rutile SnO<sub>2</sub>, ruthenium on the tin site, charge 0, spin 1, about D2h symmetry, nucleus: Ru with 6 O at 1.98 to 2.01 Å, part of the defect and with the most spin / DD-PBE0 on HSE06 geometries (remark: transition-metal guests' couplings missed their lab check; the orbital term is left out, and may be large) / isotropic ¹⁰¹Ru hyperfine coupling a 82.3 MHz / axial ¹⁰¹Ru hyperfine coupling b (A∥ = a + 2b) -19.2 MHz